First-principles data

r²SCAN+rVV10 gives the etch step *Ga + *OH + HCl(g) + H2O(g) → *Ga-Cl + H2O(g) + H2O(g) (HCl turning OH into H2O, with H2O as the proton's relay) on GaAs(110) with one OH on each top Ga and one H on each top As (1.35 nm² cell) (remark: not checked against measurements; a higher saddle may lie on the way; a lower path may exist; the saddle covers only a later part of the step; the saddle may be that of another motion; the surface is metastable, as it has a lower form) an activation barrier relative to the initial state of 0.28 eV and an energy of the transition state relative to the isolated reactants of -1.29 eV. HSE06-D3(BJ)//r²SCAN+rVV10 predicts that the etch step *Ti + *OH + HBr(g) → *Ti-Br + H2O(g) (HBr turning OH into H2O; once the site has reacted with 1 HBr) on bare anatase TiO2(001) (1.28 nm² cell) (remark: not checked against measurements; a barrierless path may exist; a higher saddle may lie on the way; no saddle was found; the surface is metastable, as it has a lower form) has an activation barrier relative to the initial state of 1.09 eV. rev-vdW-DF2//r²SCAN+rVV10 gives the etch step (*Si)(*SiH)2Si(OCH3) + HF(g) → (*Si)(*SiH)SiF(OCH3) + *SiH2 (HF breaking the Si-Si chain bond) on hydrogen-terminated silicon (110) with one Si-H bond per top-layer atom (1.25 nm² cell) (remark: r2SCAN+rVV10 missed its lab check on barriers) an intrinsic activation barrier (referenced to the adsorbed reactants) of 1.70 eV, an E(TS) − E(separated reactants) of 1.38 eV and an Ea (reverse) of 1.53 eV. rev-vdW-DF2//r²SCAN+rVV10 gives the etch step *Ga + *NH2 + HCl(g) + H2O(g) → *Ga-Cl + H2O(g) + NH3(g) (HCl turning NH2 into NH3, with H2O as the proton's relay) on GaN(10-10), with one NH2 on each top Ga and one H on each top N (0.99 nm² cell) (remark: not checked against measurements; a higher saddle may lie on the way; a lower path may exist; the saddle covers only a later part of the step) an energy barrier measured from the path's initial state of 1.13 eV and an E(TS) − E(separated reactants) of -0.89 eV. r²SCAN on r²SCAN+rVV10 geometries gives the reaction Ge-Se + H2 → Ge-H + H-Se of one molecule with one Ge-Se bond in non-crystalline GeSe (at the bond with the lowest transition state found) (remark: barely checked against measurements; a learned potential made the glass; probably about 0.2 eV too low, to judge by coupled cluster on molecules; a higher saddle may lie on the way) a transition-state energy above the molecule's lowest state beside the bond of 0.82 eV. rev-vdW-DF2//r²SCAN+rVV10 predicts that the reaction H2(g) + Cl* → H* + HCl(g) (exchange with a surface group; the molecule's H atom bonds to the surface group's Cl atom, and the rest of the molecule stays on the surface) at a surface Al atom on otherwise clean AlN(11-20) (a neighbouring N bears H, 1.07 nm² cell) (remark: not checked against measurements; no saddle was found) has a transition-state energy above the adsorbed reactants of 2.03 eV. rev-vdW-DF2//r²SCAN+rVV10 gives the etch step (*Ge)GeH2(OH) + HF(g) + H2O(g) → *GeH + GeH2F(OH)(g) + H2O(g) (HF breaking the last Ge-Ge back bond, with H2O as the proton's relay) on hydrogen-terminated germanium (111) with one Ge-H bond per top-layer atom (1.25 nm² cell) (remark: r2SCAN+rVV10 missed its lab check on barriers) an intrinsic activation barrier (referenced to the adsorbed reactants) of 1.47 eV, an E(TS) − E(separated reactants) of 0.46 eV, a backward activation energy Ea,b (adsorbed products as reference) of 0.96 eV and an overall Ea (max. rise from any state to a later one, incl. desorption) of 1.47 eV. RPBE//r²SCAN+rVV10 predicts that the reaction WCl5 → WCl4* + Cl* (dissociative adsorption) on bare Cu(100) (1.01 nm² cell) (remark: r2SCAN+rVV10 missed its lab check on barriers) has a transition-state energy relative to the adsorbed state of 0.22 eV, an apparent activation energy (TS relative to the separated reactants) of -0.46 eV and an energy barrier of the reverse step of 0.14 eV. r²SCAN+rVV10 gives the reaction H2(g) + Cl* → H* + HCl(g) (exchange with a surface group; the molecule's H atom bonds to the surface group's Cl atom, and the rest of the molecule stays on the surface) at a surface Ga atom on otherwise clean GaSb(110) (a neighbouring Sb bears H, 1.58 nm² cell) (remark: not checked against measurements) a transition-state energy relative to the adsorbed state of 0.93 eV, an apparent activation energy (TS relative to the separated reactants) of 0.84 eV, an energy barrier of the reverse surface reaction, from adsorbed products of 0.20 eV and an effective energy barrier including the desorption step (largest climb from any state to any later state) of 1.25 eV. r²SCAN+rVV10 predicts that the ligand transfer Cl* + Zn(C2H5)2 → C2H5* + ZnCl(C2H5), which hands C2H5 to a top Mg atom (originally bonded to 5 Cl) on MgCl₂ (10-14) (1.56 nm² cell) (remark: this method missed its lab check on barriers; a lower path may exist; the saddle may be that of another motion) has a ΔE‡ relative to the adsorbed state of 1.65 eV, an energy of the transition state relative to the isolated reactants of 0.91 eV and a transition-state energy relative to the adsorbed products of 0.38 eV. r²SCAN+rVV10 gives the etch step (*Si)CH3 + H(g) → *Si• + CH4(g) (H• breaking the last C-Si back bond, from the C side; once the site has reacted with 2 H2) on 4H-SiC(000-1), with one H on each top C atom (0.98 nm² cell) (remark: this method missed its lab check on barriers; a lower path may exist; on the hexagonally stacked one of this polytype's two terraces; semilocal DFT tends to lower or remove radicals' barriers) an intrinsic activation barrier (referenced to the adsorbed reactants) of 0.24 eV, an E(TS) − E(separated reactants) of 0.16 eV and an overall Ea (max. rise from any state to a later one, incl. desorption) of 0.24 eV. RPBE//r²SCAN+rVV10 predicts that the reaction NH3(g) → NH2* + H* (dissociative adsorption) at the two atoms of one dimer (bare C and bare C) on diamond(001)-2×1 with H on all other surface sites (1.01 nm² cell) (remark: r2SCAN+rVV10 missed its lab check on barriers) has a transition-state energy relative to the adsorbed state of 0.90 eV, an apparent activation energy (TS relative to the separated reactants) of 0.89 eV and an energy barrier of the reverse step of 2.95 eV. rev-vdW-DF2//r²SCAN+rVV10 gives the ligand transfer Cl* + Sn(acac)2 → acac* + SnCl(acac), which hands acac to a top Cu atom (originally bonded to 4 Cl) on CuCl₂ (001) (1.67 nm² cell) (remark: r2SCAN+rVV10 missed its lab check on barriers; a lower magnetic state may exist; a lower path may exist; a spin crossing wasn't calculated; its electronic state is in doubt; no saddle was found; the gas is oxidised by the surface as it binds; the product has a lower form) a ΔE‡ relative to the adsorbed state of 3.69 eV. HSE06-D3(BJ)//r²SCAN+rVV10 predicts that the reaction O-Ni(dmap)* + H2O → O-Ni(OH)* + Hdmap (co-reactant's ligand exchange; following O-H* + Ni(dmap)2 → O-Ni(dmap)* + Hdmap; the grafted Ni is bonded to one O of the surface; dmap = 1-dimethylamino-2-propoxo) on α-cristobalite SiO2(101) with 4.9 single silanols per nm² (1.63 nm² cell) (remark: r2SCAN+rVV10 missed its lab check on barriers; a higher saddle may lie on the way; the reference surface isn't in its lowest form; the reference surface relaxed to a lower form) has a transition-state energy relative to the adsorbed state of 0.56 eV, an apparent activation energy (TS relative to the separated reactants) of -0.22 eV, an energy barrier of the reverse surface reaction, from adsorbed products of 0.06 eV and an effective energy barrier including the desorption step (largest climb from any state to any later state) of 1.98 eV. HSE06-D3(BJ)//r²SCAN+rVV10 predicts that the reaction O-H* + O-Ga(NMe2)2* → (O)2Ga(NMe2)* + HNMe2 (later ligand exchange; following O-H* + Ga(NMe2)3 → O-Ga(NMe2)2* + HNMe2; the grafted Ga is bonded to one O and one OH of the surface) on OH-terminated β-Ga₂O₃(010) with 5.8 terminal OH/nm² plus 5.8 bridging OH/nm² (1.37 nm² cell) (remark: r2SCAN+rVV10 missed its lab check on barriers; other bonds change too) has a reaction barrier starting from an intermediate, E_act of 0.42 eV, a reverse barrier from an intermediate of 0.17 eV and an effective energy barrier including the desorption step (largest climb from any state to any later state) of 0.92 eV. HSE06-D3(BJ)//r²SCAN+rVV10 with a CCSD(T) cluster correction gives the etch step (*N)SiF3 + CH3F(g) → *N(CH3) + SiF4(g) (CH3F breaking the last Si-N back bond; once the site has reacted with 2 HF) on β-Si₃N₄(0001) at surface densities of 6.0 F nm⁻² and 6.0 NH nm⁻² (1.50 nm² cell) (remark: r2SCAN+rVV10 missed its lab check on barriers) an intrinsic activation barrier (referenced to the adsorbed reactants) of 3.47 eV, an E(TS) − E(separated reactants) of 3.11 eV, a backward activation energy Ea,b (adsorbed products as reference) of 4.25 eV and an overall Ea (max. rise from any state to a later one, incl. desorption) of 3.47 eV.